## Al self-diffusion along the Σ11 (332)[1-10] symmetric tilt grain boundary in fcc Al
r²SCAN results
remark: this method missed its lab check; may depend on the cell's width
aluminum self-interstitial migration barrier, [11$\bar{3}$] direction: 0.91 eV